HSE06 predicts that a complex of interstitial F and an Al-for-Si substitution in alpha-quartz O$_2$Si (P3$_2$21, trigonal) (most favourable atomic arrangement for each defect charge) (remark: the supercell may bias an open shell's anisotropy; not checked against measurements) has a lowest principal value of the elastic dipole tensor for q = -1, E$_F$ = E$_{VBM}$ (positive = expansive) of 5.1 eV, an elastic dipole tensor, middle principal component, q = -1, E$_F$ at VBM, positive if the defect expands the lattice of 8.5 eV and a highest elastic dipole principal value for the defect with charge -1, Fermi level at the top of the valence band (expansion positive) of 11.3 eV.
HSE06 gives a complex of a F-for-O substitution and a Cl-for-O substitution in α-Al$_2$O$_3$ (most favourable atomic arrangement for each defect charge) (remark: not checked against measurements) a lowest principal value of the elastic dipole tensor for q = -2, E$_F$ = E$_{VBM}$ (positive = expansive) of 23.7 eV, an elastic dipole tensor, middle principal component, q = -2, E$_F$ at VBM, positive if the defect expands the lattice of 46.0 eV and a highest elastic dipole principal value for the defect with charge -2, Fermi level at the top of the valence band (expansion positive) of 67.7 eV.
HSE06 gives a complex of an Y-for-Hf substitution and a Mg-for-Hf substitution in HfO$_2$ (Pca2$_1$, orthorhombic) (most favourable atomic arrangement for each defect charge) (remark: not checked against measurements) a lowest principal value of the elastic dipole tensor for q = -1, E$_F$ = E$_{VBM}$ (positive = expansive) of -0.1 eV, an elastic dipole tensor, middle principal component, q = -1, E$_F$ at VBM, positive if the defect expands the lattice of 14.6 eV and a highest elastic dipole principal value for the defect with charge -1, Fermi level at the top of the valence band (expansion positive) of 18.0 eV.
PBEsol gives a complex of a missing Y atom and a Mg-for-Y substitution in cubic O$_3$Y$_2$ (in the lowest-lying minimum on its diffusion path) (remark: the pair may not be bound; a rival form or path lies close; not checked against measurements) a lowest principal value of the elastic dipole tensor for q = -4, E$_F$ = E$_{VBM}$ (positive = expansive) of 5.4 eV, an elastic dipole tensor, middle principal component, q = -4, E$_F$ at VBM, positive if the defect expands the lattice of 7.1 eV and a highest elastic dipole principal value for the defect with charge -4, Fermi level at the top of the valence band (expansion positive) of 15.7 eV.
HSE06 predicts that a complex of an O-for-As substitution and a Mg-for-Ga substitution in ZB AsGa (most favourable atomic arrangement for each defect charge) has a lowest principal value of the elastic dipole tensor for q = -1, E$_F$ = E$_{VBM}$ (positive = expansive) of -9.8 eV, an elastic dipole tensor, middle principal component, q = -1, E$_F$ at VBM, positive if the defect expands the lattice of -8.8 eV and a highest elastic dipole principal value for the defect with charge -1, Fermi level at the top of the valence band (expansion positive) of 1.4 eV.
DD-r2SCAN predicts that Cd on Ga's site next to Zn on Ga's site in wurtzite GaN (P63mc) (in its lowest form at each charge) (remark: not checked against measurements) has a minimum principal component of the elastic dipole tensor for q = 0 (positive = expansive) of 9.4 eV, a median of the three elastic dipole tensor eigenvalues for the defect with charge 0 (positive when the crystal tends to expand) of 12.2 eV and a highest principal component of the elastic dipole tensor, P$_{max}$ (charge state 0, positive for expansion of the host) of 17.8 eV.
DD-r2SCAN gives a complex of a N-for-O substitution and an Ag-for-Zn substitution in wurtzite OZn (P6$_3$mc, hexagonal) (most favourable atomic arrangement for each defect charge) (remark: not checked against measurements) a minimum principal component of the elastic dipole tensor for q = 0 (positive = expansive) of 6.0 eV, a median of the three elastic dipole tensor eigenvalues for the defect with charge 0 (positive when the crystal tends to expand) of 8.0 eV and a highest principal component of the elastic dipole tensor, P$_{max}$ (charge state 0, positive for expansion of the host) of 9.7 eV.
HSE06 gives a complex of a missing Mg atom and a Ca-for-Mg substitution in MgO (Fm$\bar{3}$m, cubic) (in the lowest-lying minimum on its diffusion path) (remark: not checked against measurements) a lowest principal value of the elastic dipole tensor for q = -2, E$_F$ = E$_{VBM}$ (positive = expansive) of 12.8 eV, an elastic dipole tensor, middle principal component, q = -2, E$_F$ at VBM, positive if the defect expands the lattice of 14.6 eV and a highest elastic dipole principal value for the defect with charge -2, Fermi level at the top of the valence band (expansion positive) of 16.8 eV.
HSE06 gives a vanadium-for-Si substitution in 3C-CSi (F$\bar{4}$3m, cubic) (most favourable atomic arrangement for each defect charge) (remark: not checked against measurements) a minimum principal component of the elastic dipole tensor for q = 0 (positive = expansive) of 4.6 eV, a median of the three elastic dipole tensor eigenvalues for the defect with charge 0 (positive when the crystal tends to expand) of 4.6 eV and a highest principal component of the elastic dipole tensor, P$_{max}$ (charge state 0, positive for expansion of the host) of 7.1 eV.
r2SCAN gives a complex of a Sc-for-Hf substitution and a Sc-for-Hf substitution in ordered Hf$_{0.5}$Zr$_{0.5}$O$_2$ (Pc, monoclinic) (ordered alloy, lowest-energy configuration for each charge state) (remark: the pair may not be bound; not checked against measurements) a lowest principal value of the elastic dipole tensor for q = -2, E$_F$ = E$_{VBM}$ (positive = expansive) of -1.4 eV, an elastic dipole tensor, middle principal component, q = -2, E$_F$ at VBM, positive if the defect expands the lattice of 5.5 eV and a highest elastic dipole principal value for the defect with charge -2, Fermi level at the top of the valence band (expansion positive) of 6.0 eV.
r2SCAN predicts that a complex of a Ga-for-Zr substitution and an Al-for-Zr substitution in monoclinic O$_2$Zr (most favourable atomic arrangement for each defect charge) (remark: not checked against measurements) has a lowest principal value of the elastic dipole tensor for q = -2, E$_F$ = E$_{VBM}$ (positive = expansive) of -18.7 eV, an elastic dipole tensor, middle principal component, q = -2, E$_F$ at VBM, positive if the defect expands the lattice of -2.7 eV and a highest elastic dipole principal value for the defect with charge -2, Fermi level at the top of the valence band (expansion positive) of -0.2 eV.